{"formula": "hexagonal palladium silicide", "sg": "#189", "case": "isolated 0.55 nm thick (0001) slab, film of 3 atomic layers at 300 K, two Pd/Si surface layers, each 1.75 Å from the adjacent Pd/Si layer as cleaved, current flow parallel to [1-100]", "xc": "DFT (r2SCAN)", "remark": "not checked against measurements", "conductivity normalised by its bulk value at the same constant τ": 1.48}